Computed values

formula & symmetry & system & method & E$_{vac}$ − E$_{F}$ [eV] \\
\hline
rhombohedral MgHf$_{2}$C & R-3m, no. 166 & (11-20) facet, 4.9 Å thick film & HSE06 & 3.28 \\
tetragonal Fe$_{4}$Co$_{3}$ & I4/mmm, no. 139 & (101) facet, 8.3 Å thick film & PBEsol & 4.19 \\